Calculated properties

CaPbZr2O6 (space group Pmm2, #25) | LDA (remark: doubtful: it includes the strain energy of another functional's geometry) | energy of formation -3.17 eV per atom
ordered Sn0.25Si0.75O2 (space group Immm, #71) | LDA (remark: doubtful: it includes the strain energy of another functional's geometry) | energy of formation -2.68 eV per atom